DFT results

PBEsol predicts that HfO2: the (−111) surface of monoclinic HfO2 with 5 F and 1 H added, and 2 O removed, structure 80f30d has a net change in energy since the start of -0.98 eV. PBEsol gives Si: silicon with 3 B added and 4 Si removed, in charge state −1, structure 7de707 a net change in energy since the start of -0.67 eV. PBEsol predicts that SiC: 4H-SiC with 2 N added and 3 C removed, in charge state +2, structure f37902 has a net change in energy since the start of -0.17 eV. PBEsol predicts that GaN: GaN with 1 C, 1 Si and 2 H added, and 1 Ga removed, in charge state +2, structure 700ba7 has a net change in energy since the start of 0.02 eV. PBEsol gives MgO: MgO with 1 C, 1 O and 3 H added, and 1 Mg removed, in charge state +1, structure fbb2d2 a net change in energy since the start of 0.55 eV. r2SCAN gives TiN: the TiN(001) surface with 1 O and 2 H added, and 1 Ti removed, structure 3717ed a net change in energy since the start of -1.88 eV. PBEsol predicts that Al2O3: α-Al2O3 with 2 C, 1 O and 1 Si added, and 3 Al removed, in charge state +1, structure 4a201a has a net change in energy since the start of -0.15 eV. PBEsol gives Ge: germanium with 1 As added and 2 Ge removed, in charge state +1, structure b32625 a net change in energy since the start of 0.00 eV. r2SCAN predicts that InSe: monolayer InSe with 2 O added and 1 Se removed, structure 9734fc has a net change in energy since the start of -0.88 eV. PBEsol predicts that SiO2: α-quartz with 1 O and 1 H added, in charge state +1, structure 42fbfe has a net change in energy since the start of -0.13 eV. PBEsol predicts that Ru: the Ru(0001) surface with 3 N and 2 H added, structure 81ba6e has a net change in energy since the start of -1.26 eV. PBEsol predicts that In2O3: In2O3 with 3 O and 1 H added, in charge state −1, structure 7d98ce has a net change in energy since the start of 0.08 eV. PBEsol gives Cu: the Cu(111) surface with 1 Cl, 2 Cu and 1 S added, structure 3a6598 a net change in energy since the start of 0.26 eV.